First-principles data

* CsZn2ScBr8 (space group R-3, #148): r2SCAN+rVV10 m_e* in the ab plane 2.1 m0
* CaMnIrP2 (space group I-4m2): r²SCAN shear modulus 65.7 GPa, elastic modulus (E) 164 GPa, Poisson's coefficient ν 0.25, ρ 7.27 g/cm³, bulk modulus 109 GPa, universal anisotropic index 0.34
* ordered W0.5Mo0.5Se2 (space group P-3m1, #164): r2SCAN with spin–orbit coupling VB spin splitting 0.00 meV, valence-band spin-splitting coefficient α 0.00 eV Å, spin-orbit-induced spin splitting in the conduction band 0.00 meV, conduction-band spin-splitting coefficient α 0.00 eV Å
* Ca3AgGa (space group Cmcm, #63): r²SCAN free-carrier plasma frequency 3.93 eV, root mean square (RMS) electron velocity on the Fermi surface 4.96 ×10⁵ m/s, ρ·λ 17.1 ×10⁻¹⁶ Ω m², ω_p,min 3.32 eV, highest plasma frequency ω_p in any direction 4.34 eV, resistivity × MFP along the best axis 14.4 ×10⁻¹⁶ Ω m²
* LiCeTeSe (space group R3m, #160): r2SCAN+rVV10 shifted to the HSE06 gap long-wavelength index of refraction 2.45, high-frequency relative permittivity 6.00, index of refraction at 589 nm 2.61, birefringence Δn at long wavelengths 0.085, Δn(589 nm) 0.110, direct absorption edge (α = 1 μm⁻¹) 2.37 eV
* PtAu2Sn2Bi2 (space group C2/m, #12): r²SCAN atomic volume 24 Å³/atom
* K4Ac3US8 (space group R-3m, #166): r2SCAN+rVV10 mean Bader charge on potassium atoms 0.81 e, mean Bader charge on actinium atoms 2.04 e, mean Bader charge on uranium atoms 1.96 e, mean Bader charge on sulfur atoms -1.42 e
* LaMgCuAu (space group F-43m, #216): r²SCAN Fermi-level DOS projected onto La 5d orbitals (per eV per La atom) 1.93, Fermi-level DOS projected onto La 4f orbitals (per eV per La atom) 0.13, Fermi-level DOS projected onto Cu 3d orbitals (per eV per Cu atom) 0.16, Fermi-level DOS projected onto Au 5d orbitals (per eV per Au atom) 0.11